ordered Hf0.75Ti0.25O2 (space group C2/m), -0.8% biaxial strain parallel to (001)
functional: DFT-PBEsol
calculated Eg^dir: 2.611 eV

SrCuRuGe2 (space group I-4m2)
functional: DFT-HSE06
remark: without LO-TO splitting
maximum zone-center phonon frequency (no LO-TO splitting): 241 cm^-1